Simulation summary

MgCdZn2Se4 [P3m1] was studied in MACE-MPA-0 (machine-learned potential), where its bulk modulus B_0 equals 48 GPa.

Within PBEsol, hcp Al [P63/mmc] is found to have a θ_D^el of 367.4 K. In experiments on Al (phase not stated), the Debye temperature is 418 K (1 to 20 K, calorimetric).

Au2AgSn2 [P3m1, #156] was studied in PBEsol, where its volume equals 21.8 Å^3/atom.

Sc2ZnGeO6 [P-6m2] was studied in PBEsol, where its hole effective mass (harmonic mean over directions) equals 0.890 m0.